Computed values

Within vdW-DF2, selenium-site bromine (Br_{Se}) in Hf2SnS5Se (P3m1, no. 156) (1 out of 4) (remark: doubtful) is found to have a net magnetic moment of the simulation cell (spin only) of 0.002 μ_B and a largest atomic spin magnetic moment of 0.000 μ_B. C substituting for N (1-fold site) in LiN3 (R-3m) (1 in 24) was studied in DFT (PBEsol), where its net magnetic moment of the simulation cell (spin only) equals 0.999 μ_B and its largest atomic spin magnetic moment equals 0.347 μ_B. A neutral Ge vacancy (site 3 of 5) in SiGe5N8 (Pm) (28-atom cell) was studied in PBEsol+D3, where its net magnetic moment of the simulation cell (spin only) equals 3.999 μ_B and its largest atomic spin magnetic moment equals 0.813 μ_B. Within B3PW91, zinc-site gold (Au_{Zn}) in ordered Mg0.5Zn0.5TlF3 (Fm-3m, no. 225) (1 out of 4) is found to have a net magnetic moment of the simulation cell (spin only) of 1 μ_B. S substituting for N (site 3 of 3) in α-P3N5 (C2/c) (1 in 30) was studied in DFT (r2SCAN), where its net magnetic moment of the simulation cell (spin only) equals 1 μ_B and its largest atomic spin magnetic moment equals 0.125 μ_B. As substituting for Se in Sr5Se4Te (I4/m) (1 in 16) was studied in r²SCAN+D4, where its net magnetic moment of the simulation cell (spin only) equals 1 μ_B and its largest atomic spin magnetic moment equals 0.597 μ_B. Within r²SCAN+D3(BJ), a neutral Se-on-Ga antisite (site 1 of 4) in Ga4Al4Se7S (P3m1) (48-atom cell) is found to have a net magnetic moment of the simulation cell (spin only) of 1 μ_B and a largest atomic spin magnetic moment of 0.279 μ_B. Mercury-site copper (Cu_{Hg}) in BaPbHgO2Br2 (Cm, no. 8) (1 out of 4) was studied in DFT (PBEsol), where its net magnetic moment of the simulation cell (spin only) equals 1 μ_B and its largest atomic spin magnetic moment equals 0.469 μ_B. Rhodium-site nickel (Ni_{Rh}) in InRhF6 (R-3, no. 148) (1 out of 4) was studied in AM05 (remark: doubtful), where its net magnetic moment of the simulation cell (spin only) equals 3 μ_B. F substituting for O (site 1 of 6) in TaNbO5 (C2) (1 in 30) was studied in v2-sregTM, where its net magnetic moment of the simulation cell (spin only) equals 1.018 μ_B and its largest atomic spin magnetic moment equals 0.578 μ_B. Within DFT (r2SCAN), silicon-site bismuth (Bi_{Si}) in ordered Sn1.5Si1.5N4 (P-6, no. 174) (1 out of 6) (remark: doubtful) is found to have a net magnetic moment of the simulation cell (spin only) of 0.333 μ_B and a largest atomic spin magnetic moment of 0.077 μ_B. Within DFT (r2SCAN), silicon-site iron (Fe_{Si}) in Bi2Si3O9 (P63/m, no. 176) (1 out of 6) is found to have a net magnetic moment of the simulation cell (spin only) of 4 μ_B and a largest atomic spin magnetic moment of 3.077 μ_B.